bare (001) surface of monoclinic HfO2, surface O atom (bonded to 2 Hf, and to Hf of the adsorbate; 0.1 Å above the adsorbate-free surface's top heavy atom; one of 2 alike) beside intact adsorbed HfCp(NMe2)3, coverage 0.95 per nm²
functional: r2SCAN on r2SCAN+rVV10 geometries
remark: the surface is metastable, as it has a lower form; partly dissociated, with a bond stretched by over 18%; a bond of the surface opens
Bader charge on O in the ground state: -1.32 e
O Bader charge (core-hole state, incl. hole charge): -0.80 e
initial-state O 1s CLS range over like atoms (max − min): 0.20 eV